DFT results

ordered GaP0.125As0.75Sb0.125 (R3m); PET-OMat-S (machine-learned potential); frequency of the lowest Γ-point optical mode (negative values denote imaginary frequencies): 28.91 cm-1; average lattice thermal conductivity at 300 K: 14.46 W/(m·K); basal-plane (⊥ c) lattice thermal conductivity at T = 300 K: 16.59 W/(m·K); κph ∥ c at 300 K: 10.19 W/(m·K); average κL at 300 K (isotopically pure): 14.69 W/(m·K)
NbScO4 (C2/m), ε_biax = +0.8% in the (001) plane; DFT (PBEsol); E_strain: 1.882 meV per atom; average in-plane stress (tensile positive): 2.739 GPa